Formula  Space group  Case  Functional  Remark  Isotropic ¹⁷O hyperfine coupling a [MHz]  Axial ¹⁷O hyperfine coupling b (A∥ = a + 2b) [MHz]  Quadrupole coupling eQVzz/h of ¹⁷O [MHz]  Net spin on the atom (in its Voronoi cell) [electrons]
α-Al2O3  R-3c  Ca on Al's site next to interstitial H, charge +1, spin 1/2, about C1 symmetry, nucleus: O with 4 Al at 1.87 to 2.24 Å and 1 O at 2.10 Å, with the most spin  DD-PBE0 on HSE06 geometries  -  -68.8  -93.4  -9.61  0.568
ferroelectric orthorhombic HfO₂  -  missing O atom next to Y incorporated on the Hf sublattice, charge +2, spin 1/2, on the O site with 3 Hf at a mean 2.10 Å, about C1 symmetry, nucleus: O with 2 Hf at 2.11 to 2.13 Å, 1 O at 2.30 Å and 1 Y at 2.34 Å, with the most spin  PBEsol on HSE06 geometries  the electron may be partly the host's own  -31.8  -68.6  -6.70  0.449